First-principles data

Calculations on TiV2O4 [P-1] with r2SCAN+U yield a shear modulus of 91.1 GPa and a Young's modulus of 231 GPa.
With r²SCAN, we obtain for TiFeNi6 [P4/mmm] a density of 8.50 g/cm³, an energy above competing phases of 36 meV/atom, a cohesive energy of 4.92 eV/atom and a states at Fermi level of 0.59 per eV per atom.
With r2SCAN+rVV10, we obtain for the (0001) surface of BaSrNI [R-3m] a surface energy of 0.54 J/m2.
With r²SCAN, we obtain for the (110) surface of Zn2VO4 [Imma] a surface energy of 0.96 J/m2.
Calculations on Ni5In [P6/mmm] with r²SCAN yield a largest atomic moment of 0.60 μB, a magnetisation of 0.35 T, a size of the spin polarisation at Fermi level of 59 % and a lead of parallel spins over the best other order of 18 meV per magnetic atom.
Calculations on the (110) surface of AlV2O4 [Fd-3m] with r²SCAN yield a surface energy of 1.90 J/m2.
With r2SCAN+DMFT at 600 K with a fixed double counting, we obtain for Mn3CoGe [P2_13] (double counting: fixed, bands: r2scan, kelvin: 600) a magnetic ions' share of the states at the poorer edge of the gap by DMFT, taken as 0 if there is no gap or a wide band sets it of 0.00 %.
With r²SCAN, we obtain for Nd10In3Te3 [P-62m] a volume of 31.4 Å³/atom.
Calculations on olivine-type Mg2SiS4 [Pnma] with r²SCAN yield a shear modulus of 33 GPa and a Young's modulus of 85 GPa.
Calculations on ZrRhSb [P63/mmc] with r2SCANh yield a net magnetic moment of 0.05 μB/atom.
Calculations on ordered Mg0.75Zn0.25 [P6_3/mmc] with r²SCAN yield a net magnetic moment of 0.00 μB/atom.
With PBEsol, we obtain for Sm2FeGe4 [Amm2] a density of 7.92 g/cm³, an energy above competing phases of 17 meV/atom and a states at Fermi level of 0.64 per eV per atom.
Calculations on YFe3Al9 [C2/m] (j: 0.4, double counting: fixed, bands: pbesol, kelvin: 600) with PBEsol+DMFT at 600 K with J = 0.4 eV and a fixed double counting yield a magnetic ions' share of the states at the poorer edge of the gap by DMFT, taken as 0 if there is no gap or a wide band sets it of 0.00 %.
With derived from G0W0 from HSE06, we obtain for HgCd2Se2S [Cmc2_1] a widening of HSE06's gap by G0W0 of 0.35 eV.
Calculations on the (103) surface of FeCuAl [P4/nmm] with r²SCAN yield a surface energy of 1.86 J/m2.
With r²SCAN, we obtain for the (210) surface of Ag2GaBO4 [I-4] a surface energy of 0.95 J/m2.
Calculations on Na2ZrTeO6 [P2_1/c] with r2SCAN+rVV10 yield a net magnetic moment of 0.00 μB/atom.
Calculations on the (130) surface of Dy4HgS2 [Cmcm] with r²SCAN yield a work function of 3.19 eV.
With HSE06, we obtain for Si2BP [Pmm2] a computed band gap of 0.33 eV.
With r²SCAN, we obtain for hexagonal magnesium boron nitride a computed least direct gap of 2.04 eV.
Calculations on rock-salt scandium monoselenide [Fm-3m] with r2SCAN+rVV10 yield a shear modulus of 46 GPa and a Young's modulus of 118 GPa.
Calculations on the (100) surface of AgCd2InS4 [Pmn2_1] with r2SCAN+rVV10 yield a surface energy of 0.55 J/m2.
Calculations on β-NaFeO2-type cadmium germanium nitride with HSE06 yield a computed band gap of 2.31 eV.
With PBEsol, we obtain for the (201) surface of Fe3B2 [P4/mbm] a surface energy of 2.67 J/m2.